Simulation summary

* Ta3Cu4 (#139): MACE-MPA-0 (machine-learned potential) (remark: without LO-TO splitting) highest phonon wavenumber at q = 0 (without LO–TO splitting) 202 1/cm
* Mg2ZrPbO6 (#146): DFT-PBEsol (remark: without LO-TO splitting) highest phonon wavenumber at q = 0 (without LO–TO splitting) 654 1/cm
* KTlCdSnTe4 (#23): DFT-PBEsol (remark: without LO-TO splitting) highest phonon wavenumber at q = 0 (without LO–TO splitting) 185 1/cm
* PuSn (#225): MACE-MPA-0 (machine-learned potential) (remark: not the ground state; without LO-TO splitting) highest phonon wavenumber at q = 0 (without LO–TO splitting) 125 1/cm
* NaAlSe2 (#164): DFT (LDA) (remark: without LO-TO splitting) highest phonon wavenumber at q = 0 (without LO–TO splitting) 387 1/cm
* KCu4As3 (P4/mmm): PET-OMat-S (machine-learned potential) (remark: without LO-TO splitting) highest phonon wavenumber at q = 0 (without LO–TO splitting) 208 1/cm
* Pb4Po3Te (#221): optB88-vdW (remark: without LO-TO splitting) highest phonon wavenumber at q = 0 (without LO–TO splitting) 70 1/cm
* NaAuTeSe2 (#15): DFT-PBEsol (remark: without LO-TO splitting) highest phonon wavenumber at q = 0 (without LO–TO splitting) 233 1/cm
* Hf2CrIr (#123): DFT-PBEsol (remark: without LO-TO splitting) highest phonon wavenumber at q = 0 (without LO–TO splitting) 238 1/cm
* LiO2Br (P42/ncm): rev-vdW-DF2 (remark: without LO-TO splitting) highest phonon wavenumber at q = 0 (without LO–TO splitting) 685 1/cm
* MgCd2Zn3Te6 (#25): DFT-PBEsol (remark: without LO-TO splitting) highest phonon wavenumber at q = 0 (without LO–TO splitting) 286 1/cm
* Ge5C3 (#115): DFT-PBEsol (remark: without LO-TO splitting) highest phonon wavenumber at q = 0 (without LO–TO splitting) 740 1/cm
* BiInSb2Te6 (#44): PET-OMat-S (machine-learned potential) (remark: without LO-TO splitting) highest phonon wavenumber at q = 0 (without LO–TO splitting) 135 1/cm
* CsLaTe2 (P63/mmc): DFT (r2SCAN) (remark: without LO-TO splitting) highest phonon wavenumber at q = 0 (without LO–TO splitting) 155 1/cm
* Ca7Sb3O2 (#139): hybrid DFT (HSE06) (remark: without LO-TO splitting) highest phonon wavenumber at q = 0 (without LO–TO splitting) 330 1/cm
* LiYbTe2 (R-3m): hybrid DFT (HSE06) (remark: without LO-TO splitting) highest phonon wavenumber at q = 0 (without LO–TO splitting) 214 1/cm